Calculated properties

[GFN1-xTB (tight binding)] CaMgO8Ti4 in Amm2: V/N = 8 Å³ per atom
[hybrid DFT (HSE06)] MgNY3 in Pm-3m, -1.5% biaxial strain in the (001) plane: minimum optical phonon frequency ω_min at the Γ point (imaginary modes negative) = 114.8 cm^-1
[DFT (r2SCAN)] PdTa3 in Pm-3n: density = 15.65 g/cm^3, mean nearest-neighbor separation = 2.659 angstrom, lattice parameter a = 5.165 angstrom, average nearest-neighbor distance at the 12-coordinate Pd site = 2.887 angstrom
[DFT (r2SCAN)] Au2CuGa3Sn3Zr3 in P-1: DOS within ~0.4 eV of E_F = 0.378 states/eV per atom
[hybrid DFT (HSE06)] TaZrCGe in P-6m2: DOS within ~0.2 eV of E_F = 0.441 states/eV per atom
[WC] ordered Cd0.8Hg0.2Te in R3m: hole conductivity effective mass (directional harmonic mean) = 0.110 m_e
[DFT (r2SCAN)] Br4Cl2InRbSn in C2, -0.8% biaxial strain in the (001) plane: lattice parameter a = 7.070 angstrom, b = 12.79 angstrom, c-axis length = 7.409 angstrom, density = 3.522 g/cm^3, mean nearest-neighbor separation = 2.724 angstrom, shortest Rb–neighbor distance in the first coordination shell = 3.269 angstrom
[DFT (PBEsol)] Pd3In in Pm-3m: minimum optical phonon frequency ω_min at the Γ point (imaginary modes negative) = 125.2 cm^-1, electron-phonon mass enhancement parameter λ = 0.251, electron MFP at 300 K = 11.48 nm
[WC] Sr2AuP in R3m (remark: without LO-TO splitting): maximum zone-center phonon frequency (no LO-TO splitting) = 229 cm^-1
[DFT (PBEsol)] Ag2Al2CuPt in C2, on the lattice of Ir2PtCuAl2: DOS within ~0.2 eV of E_F = 0.255 states/eV per atom, free-carrier plasma energy averaged over all directions = 5.494 eV, directionally averaged resistivity–mean free path product = 13.58 10⁻¹⁶ Ω m²
[PET-MAD-S 1.6 (machine-learned potential)] Cd2Hg4STe5 in P3m1: formation energy per atom = -0.3 eV per atom
[DFT (r2SCAN)] ScAlN2 in Pmmn, +1.5% uniaxial strain along [100]: V/N = 10 Å³ per atom
[MACE-MPA-0 (machine-learned potential)] As2Ga4NP in Pm (remark: without LO-TO splitting): maximum zone-center phonon frequency (no LO-TO splitting) = 409 cm^-1
[DFT (PBEsol)] Mg4CdTe5 in R3m: calculated E_gap = 1.6 eV
[AM05] ordered PbZnS1.5Se0.5 in R-3m (remark: doubtful: it includes the strain energy of another functional's geometry): formation energy per atom = -0.4 eV per atom
[MACE-MPA-0 (machine-learned potential)] ordered Ga0.5Al0.5P0.75Sb0.25 in R3m: formation energy per atom = -0.4 eV per atom